Calculated properties

Formula; Symmetry; System; Method; Remark; Average electron effective mass [m₀]
O4SiZr; I41/amd; -; PBE; -; 2.78
OTl2; R-3m; 2D sheet, 1-layer; LDA (VWN); -; 0.11
BN; Fmm2; 2D sheet, thickness of 2 layers; non-SCC DFTB+LJ (tight binding); -; 0.52
ordered Cd0.2Hg0.2Zn0.6S; R3m; -; PBEsol; -; 0.12
2H-SSeW; -; -; r²SCAN+rVV10; -; 0.51
beta-GaS; P63/mmc; 2D sheet, thickness of 3 layers; PBE+D3(BJ); -; 0.50
ordered Sn0.5Ge0.5Se0.5S1.5; Pm; -; optB88-vdW; -; 0.47
ordered W0.5Mo0.5Se2; Pmma; 2D sheet, 1-layer; PBE+D3(BJ); doubtful; 0.68
Al2InO6Y; R32; -; PBEsol; -; 0.35
Ca2MgP2O8; R-3m; -; PBEsol; -; 0.46
BiSbSe2Te; C2/m; 2D sheet, thickness of 2 layers; PBE+D3(BJ); -; 0.10
Mg2CdZn2S5; R3m; -; PBE; -; 0.20
ordered PdSeTe0.5S0.5; P21; -; PBE; doubtful: it relaxed to a cell whose proportions differ from the given one's by over 8%; 0.98
H4K2Na2S3Se; Cm; -; PBEsol; -; 0.34
ordered GeSn1.5Si0.5N4; C2; -; LDA; -; 0.21
CdO3Si; R32; -; PBE; -; 0.25
AlSe; C2/m; 2D sheet, thickness of 3 layers; LDA; -; 0.36
MgO6Zn5; P31m; -; PBEsol; -; 0.19
GeSb2Se4; R3m; -; r2SCAN; doubtful; 0.19
W4TeS3Se4; Pm; -; r2SCAN; doubtful; 0.51
Al4PAs3; Amm2; -; LDA; -; 0.36
ordered W0.5Mo0.5SeTe; Cm; -; rev-vdW-DF2; -; 0.51
AlAs3Ga3In2P3; P1; -; PBE; -; 0.05
AlIn2O6Sc; R3; -; LDA; -; 0.33